First-principles data

We ran r2SCAN+U on CuGeF6 (P-1) (remark: the magnetic order is undecided) and found that its total magnetic moment per atom is 0.00 Bohr magnetons per atom.

We ran DFT-HSE06 on MgZnGeO$_{4}$ (Imma) and found that its total magnetic moment per atom is 0.00 Bohr magnetons per atom.

We ran DFT-r2SCAN on Ca$_{2}$SmRh (P3m1) (remark: 4f moments left out) and found that its total magnetic moment per atom is 0.00 Bohr magnetons per atom.

We ran DFT-r2SCAN on zinc silicate (I-42d) and found that its total magnetic moment per atom is 0.00 Bohr magnetons per atom.

When NbIr$_{2}$B$_{2}$ (Imm2) is calculated with DFT-r2SCAN, the total magnetic moment per atom is 0.00 Bohr magnetons per atom.

We ran r2SCAN+rVV10 on lead(IV) sulfide (C2/c) and found that its total magnetic moment per atom is 0.00 Bohr magnetons per atom.

We ran HSEsol on lanthanum phosphide (P6$_{3}$/mmc) and found that its total magnetic moment per atom is 0.00 Bohr magnetons per atom.

We ran DFT-r2SCAN on Sn$_{2}$GeOsS$_{4}$ (P1) and found that its total magnetic moment per atom is 0.00 Bohr magnetons per atom.